Simulation summary

transition-state theory on ωB97M-V//r2SCAN+rVV10 predicts that the ligand transfer F* + BBr3 → Br* + BFBr2, which hands Br to a top Zn atom (originally bonded to 4 F and 1 O) on fluorinated w-ZnO(101̄0) (11.9 F/nm²) (1.34 nm² cell) (remark: r2SCAN+rVV10 missed its lab check on barriers; a barrierless path may exist; a higher saddle may lie on the way; much of the barrier may be the way back from a partly reacted state; the barrier may be largely the molecule's release from another site; the surface is metastable, as it has a lower form) has a log10 of the gas-surface reaction rate per open site in s⁻¹ at 1 Torr and 350 °C, gas phase as the initial state of 4.3, a log10 of the rate coefficient in s⁻¹ for crossing the activation barrier from the adsorbed state, 150 °C of 7.2, a log10 of the rate coefficient in s⁻¹ for crossing the activation barrier from the adsorbed state, 250 °C of 8.5 and a log10 of the rate coefficient in s⁻¹ for crossing the activation barrier from the adsorbed state, 350 °C of 9.3.
r2SCAN molecular dynamics gives the recoil ejection of Cl from the surface of initially bare TiN(100), then modified (added Cl: 8.4 per nm²) (kick along the outward normal to the Cl atom, which has 1 Cl-Ti bond to the surface and is outermost, 0.71 nm² cell at 0 K, one trajectory after a recoil of 3.678 eV) a height gained by the chlorine atom after 13.73 fs of 0.58 Å, a height gained by the chlorine atom after 26.57 fs of 1.02 Å, a height gained by the chlorine atom after 46.21 fs of 1.54 Å and a height gained by the chlorine atom after 71.48 fs of 2.04 Å.